formula  symmetry  functional  remark  average electron speed at the Fermi level [10⁵ m/s]
Nb₂RhCo  P4/mmm, no. 123  DFT-LDA  doubtful  3.778